Calculated properties

## Pd2AuBi4 [R-3m]
LAK results
density of states within about 0.2 eV of the Fermi energy: 0.359 states/eV per atom

## WRuCu [I4mm]
r²SCAN results
density of states within about 0.2 eV of the Fermi energy: 0.904 states/eV per atom
mean Fermi speed: 2.209 10⁵ m/s

## Ti5Zn2Al [I4/mmm]
HSE06 results
density of states within about 0.2 eV of the Fermi energy: 0.673 states/eV per atom
G_VRH: 62.73 GPa
E_Hill: 159.7 GPa
elastic tensor component C11: 180.3 GPa
elastic tensor component C12: 88.24 GPa
elastic tensor component C13: 87.25 GPa

## TaCo4Cu [F-43m], +3% biaxial strain in the (001) plane
BEEF-vdW results
density of states within about 0.2 eV of the Fermi energy: 1.297 states/eV per atom
spin polarisation near the Fermi level: -54.51 %
maximum site-projected spin moment: 0.918 μB